Q: What does r2SCAN+DMFT at 600 K with no U on the anions and a fixed double counting give for Fe$_9$Ga$_2$Ge$_3$Te$_8$ (space group P-6m2, hexagonal)?
A: The DMFT luminous transmittance of a 10 nm thick metallic film is 41 %, the band gap in the paramagnetic state (DMFT optics) is 0.0 eV, the conductivity spectral weight from 0 to 0.5 eV in DMFT, normalised to its band-theory value is 69 %, the DMFT-calculated linear absorption coefficient for 5000 nm light is 16.3 per μm, the 5000 nm optical reflectivity within DMFT is 71 % and the solar-weighted absorptance of a smooth, flat surface from dynamical mean-field theory is 58 %.

Task: estimate the r2SCAN+DMFT at 600 K with a fixed double counting result for Co$_6$Al$_5$Ge (space group Cmmm, orthorhombic).
Answer: DMFT luminous transmittance of a 10 nm thick metallic film 38 %, band gap in the paramagnetic state (DMFT optics) 0.0 eV, conductivity spectral weight from 0 to 0.5 eV in DMFT, normalised to its band-theory value 87 %, DMFT-calculated linear absorption coefficient for 5000 nm light 35.1 per μm, 5000 nm optical reflectivity within DMFT 91 % and solar-weighted absorptance of a smooth, flat surface from dynamical mean-field theory 49 %

Q: What does r2SCAN+DMFT at 600 K with a fixed double counting give for Fe$_{12}$GaSi$_3$ (space group R-3m, rhombohedral)?
A: The DMFT luminous transmittance of a 10 nm thick metallic film is 24 %, the band gap in the paramagnetic state (DMFT optics) is 0.0 eV, the conductivity spectral weight from 0 to 0.5 eV in DMFT, normalised to its band-theory value is 102 %, the DMFT-calculated linear absorption coefficient for 5000 nm light is 21.0 per μm, the 5000 nm optical reflectivity within DMFT is 79 % and the solar-weighted absorptance of a smooth, flat surface from dynamical mean-field theory is 39 %.